## BeCaO2 (I-42d), +1.5% biaxial strain in the (001) plane, other dimensions held
DD-PBE0 results
calculated bandgap energy: 7.32 eV

## arsenic(V) oxide (As2O5) (No. 15)
HSE06 results
calculated bandgap energy: 3.85 eV

## SnPbS3 (No. 127)
rSCAN results
calculated bandgap energy: 0.21 eV
measured: SnPbS3 (orthorhombic, Pnma): band gap = 1.05 eV

## CrHfZrC (No. 187), using the ZrWCrC cell parameters
PBEsol results
calculated bandgap energy: 0.00 eV